First-principles data

We ran r²SCAN on LaScV2O8 [#119] and found that its volume is 13.5 Å³/atom. When RbPtH2 [#63] is calculated with OFR2, the volume is 19.6 Å³/atom. When Ga2GeTe [#122] is calculated with PBEsol+D3, the volume is 25.9 Å³/atom. We ran r²SCAN on ordered MgSe1.5S0.5 [#6] and found that its volume is 23.7 Å³/atom. When NOCl [#14] (at 4 GPa) is calculated with rVV10, the volume is 15.7 Å³/atom. When TiCu2Si [#216] is calculated with r²SCAN, the volume is 12.9 Å³/atom. When BaLaAl2O6 [#225] is calculated with OFR2, the volume is 11.2 Å³/atom. We ran rVV10 on Sb4Se4BrCl3 [#156] and found that its volume is 29.2 Å³/atom.